Compound & Symmetry & Method & Result & measured \\
\hline
MgH2 & I41/amd & r2SCAN meta-GGA & volumetric mass density 1.30 g cm⁻³; E_hull (compound itself excluded from the hull) 33 meV/atom; atomisation energy per atom 2.36 eV/atom & MgH2 (P42/mnm): density 1.45 g/cm³, cohesive energy 658.3 kJ/mol (298.15 K, atomisation enthalpy at 298 K) \\
Heusler Ni2NbGa & Fm-3m & r2SCAN meta-GGA & volumetric mass density 8.90 g cm⁻³; atomisation energy per atom 5.00 eV/atom; Fermi-level density of states 0.522 per eV per atom & - \\
Ba5Hf3Sb2O15 & Cmcm & r2SCAN meta-GGA & volumetric mass density 7.57 g cm⁻³; E_hull (compound itself excluded from the hull) 33 meV/atom; atomisation energy per atom 6.15 eV/atom & - \\
orthorhombic BaNbO2N & Pmc21 & r2SCAN meta-GGA & volumetric mass density 6.35 g cm⁻³; E_hull (compound itself excluded from the hull) -49 meV/atom; atomisation energy per atom 6.33 eV/atom & - \\
orthorhombic TiNb2 & Cmcm & r2SCAN meta-GGA & volumetric mass density 7.29 g cm⁻³; atomisation energy per atom 5.81 eV/atom; Fermi-level density of states 1.543 per eV per atom & - \\
monoclinic CaThNb2O8 & C2 & r2SCAN meta-GGA & volumetric mass density 6.22 g cm⁻³; E_hull (compound itself excluded from the hull) 1 meV/atom; atomisation energy per atom 7.03 eV/atom & CaThNb2O8 (monoclinic, C2/c): density 6.18 g/cm³ (powder) \\
trigonal ScCuZnP2 & P3m1 & r2SCAN meta-GGA & volumetric mass density 4.82 g cm⁻³; E_hull (compound itself excluded from the hull) -22 meV/atom; atomisation energy per atom 4.06 eV/atom & - \\
hexagonal CsCdSb & P-6m2 & r2SCAN+rVV10 & volumetric mass density 5.12 g cm⁻³; atomisation energy per atom 2.15 eV/atom & - \\
orthorhombic CsH2AsO4 & - & r2SCAN+rVV10 & volumetric mass density 3.67 g cm⁻³; E_hull (compound itself excluded from the hull) -11 meV/atom; atomisation energy per atom 3.99 eV/atom & CsH2AsO4 (I-42d): density 3.53 g/cm³ (single crystal) \\
orthorhombic NaMgVO4 & Cmcm & r2SCAN meta-GGA & volumetric mass density 3.25 g cm⁻³; E_hull (compound itself excluded from the hull) 6 meV/atom; atomisation energy per atom 5.35 eV/atom & - \\
rhombohedral Sn3Bi2Sb6 & R-3m & r2SCAN+rVV10 & volumetric mass density 7.40 g cm⁻³; E_hull (compound itself excluded from the hull) 20 meV/atom; atomisation energy per atom 2.92 eV/atom; Fermi-level density of states 0.20 per eV per atom & - \\
Y4NiCu3Si4 & P-6m2 & r2SCAN meta-GGA & volumetric mass density 5.37 g cm⁻³; E_hull (compound itself excluded from the hull) 4 meV/atom; atomisation energy per atom 5.05 eV/atom; Fermi-level density of states 0.25 per eV per atom & - \\
LiLuS2 & R-3m & r2SCAN meta-GGA & volumetric mass density 5.26 g cm⁻³; E_hull (compound itself excluded from the hull) -73 meV/atom; atomisation energy per atom 5.05 eV/atom & - \\
monoclinic ordered Ba0.5Sr0.5TiO3 & Cm & r2SCAN meta-GGA & volumetric mass density 5.55 g cm⁻³; E_hull (compound itself excluded from the hull) 2 meV/atom; atomisation energy per atom 6.45 eV/atom & - \\
orthorhombic LiAlSe2 & Pna21 & r2SCAN+D4 & volumetric mass density 3.47 g cm⁻³; E_hull (compound itself excluded from the hull) -95 meV/atom & - \\
tetragonal HfZrPdH2 & I4mm & r2SCAN meta-GGA & volumetric mass density 9.88 g cm⁻³; E_hull (compound itself excluded from the hull) 78 meV/atom; atomisation energy per atom 4.74 eV/atom; Fermi-level density of states 0.66 per eV per atom & - \\